Computed values

Formula, Space group, Case, Theory, Remark, Isotropic hyperfine parameter a(⁶⁹Ga) [MHz], ⁶⁹Ga anisotropic hyperfine parameter b (A∥ = a + 2b) [MHz]
wurtzite GaN, P63mc, "Mg on Ga's site next to Mn on Ga's site, charge +1, spin 1, about Cs symmetry, nucleus: Ga with 4 N at 1.92 to 2.04 Å, 3.2 Å from the atom with the most spin, mean of 2 alike", HSE06, the isotropic part lacks core polarization, 26.1, 1.83